Computed values

| Compound | Case | Functional | Remark | Lowest unoccupied eigenvalue of the reacted slab, referenced to the vacuum level, with no gas-phase products present [eV] |
|---|---|---|---|---|
| Si(111) surface with each topmost Si atom bonded to one H atom | etch step (*Si)SiHF2 + HCl(g) → *SiH + SiHClF2(g) (HCl breaking the last Si-Si back bond), 1.15 nm² supercell | HSE06-D3(BJ)//r2SCAN+rVV10 | its k-points omit Γ, so the gap may be too wide | -3.47 |